Calculated properties

trigonal SrPdV$_2$O$_8$ in P$\bar{3}$m1; r²SCAN; average net Bader charge per Sr atom: 1.71 e; average net Bader charge per Pd atom: 1.71 e; average net Bader charge per V atom: 2.26 e; average net Bader charge per O atom: -0.99 e
monoclinic K$_2$U$_2$MoO$_{10}$ in P2$_1$/c; r²SCAN; average net Bader charge per K atom: 0.90 e; average net Bader charge per U atom: 3.03 e; average net Bader charge per Mo atom: 2.72 e; average net Bader charge per O atom: -1.06 e
monoclinic LiSrB$_3$S$_6$ in Cc; r²SCAN; average net Bader charge per Li atom: 0.90 e; average net Bader charge per Sr atom: 1.59 e; average net Bader charge per B atom: 1.78 e; average net Bader charge per S atom: -1.31 e
orthorhombic IrPd$_2$In$_3$ in Cmmm; r²SCAN; average net Bader charge per Ir atom: -1.04 e; average net Bader charge per Pd atom: -0.57 e; average net Bader charge per In atom: 0.73 e
monoclinic Na$_3$Al(PO$_4$)$_2$ in C2/m; r²SCAN; average net Bader charge per Na atom: 0.89 e; average net Bader charge per Al atom: 2.62 e; average net Bader charge per P atom: 3.88 e; average net Bader charge per O atom: -1.63 e
cubic TiCrIrGa in F$\bar{4}$3m; r²SCAN; average net Bader charge per Ti atom: 1.35 e; average net Bader charge per Cr atom: 0.43 e; average net Bader charge per Ir atom: -1.93 e; average net Bader charge per Ga atom: 0.15 e
hexagonal Na$_3$Eu$_3$Bi$_2$Sb in P$\bar{6}$2m; r2SCAN+rVV10; average net Bader charge per Na atom: 0.77 e; average net Bader charge per Eu atom: 1.24 e; average net Bader charge per Bi atom: -1.96 e; average net Bader charge per Sb atom: -2.10 e
tetragonal PtCuAuIn in I$\bar{4}$m2; r²SCAN; average net Bader charge per Pt atom: -0.68 e; average net Bader charge per Cu atom: 0.24 e; average net Bader charge per Au atom: -0.46 e; average net Bader charge per In atom: 0.90 e